DFT results

Task: estimate the r²SCAN result for HfPSiZr (R3m, No. 160) (lattice parameters set to HfZrAsP values).
Answer: electronic DOS in a window of about ±0.2 eV centered on the Fermi energy 0.650 states/eV per atom, average electron speed at the Fermi level 3.034 10⁵ m/s, orientationally averaged unscreened plasma frequency 3.050 eV, in-plane Drude plasma frequency 3.216 eV, unscreened plasma frequency along c 2.689 eV and ⟨ρλ⟩ (orientational average) 16.86 10⁻¹⁶ Ω m²

Task: estimate the HSE result for RhPt (P4/mmm).
Answer: electronic DOS in a window of about ±0.2 eV centered on the Fermi energy 1.280 states/eV per atom